Calculated properties

Na3VSeS3 (space group Cc) / at 0 K, r²SCAN+rVV10 / largest clamped electro-optic coefficient 10.68 pm/V / largest product of refractive index cubed and clamped Pockels coefficient 141.9 pm/V / best-direction ratio of clamped n³r to the dielectric constant along the field 12.79 pm/V
RbKTeSe2 (space group P21/c) / at 0 K, the Pockels tensor / largest clamped electro-optic coefficient 0.00 pm/V / maximum clamped n³r/ε (ε along the applied field) 0.00 pm/V / constant-strain EO figure of merit n³r in the most favorable direction 0.0 pm/V
cesium tin fluoride (CsSnF3) (space group R3m, No. 160) / at 0 K, LDA / largest clamped electro-optic coefficient 7.74 pm/V / largest product of refractive index cubed and clamped Pockels coefficient 45.2 pm/V / maximum clamped n³r/ε (ε along the applied field) 3.53 pm/V
Sr8Sb4H2O (space group I4/mmm) / at 0 K, the Pockels tensor / largest clamped electro-optic coefficient 0.00 pm/V / best-direction ratio of clamped n³r to the dielectric constant along the field 0.00 pm/V / largest product of refractive index cubed and clamped Pockels coefficient 0.00 pm/V
CaTiO3 (space group R3c) / at 0 K, r²SCAN / largest clamped electro-optic coefficient 34.69 pm/V / constant-strain EO figure of merit n³r in the most favorable direction 383.4 pm/V / maximum clamped n³r/ε (ε along the applied field) 8.89 pm/V
potassium silver calcium chloride (KAgCa2Cl6) (space group R3, No. 146) / at 0 K, r²SCAN+rVV10 / largest clamped electro-optic coefficient 1.63 pm/V / largest product of refractive index cubed and clamped Pockels coefficient 7.6 pm/V / best-direction ratio of clamped n³r to the dielectric constant along the field 1.22 pm/V
sodium strontium phosphide (NaSrP) (space group P-62m, No. 189) / at 0 K, r²SCAN / largest clamped electro-optic coefficient 2.80 pm/V / largest product of refractive index cubed and clamped Pockels coefficient 49.0 pm/V / best-direction ratio of clamped n³r to the dielectric constant along the field 3.14 pm/V
gamma-LiBO2 / at 0 K, r²SCAN / largest clamped electro-optic coefficient 1.04 pm/V / constant-strain EO figure of merit n³r in the most favorable direction 4.8 pm/V / maximum clamped n³r/ε (ε along the applied field) 0.49 pm/V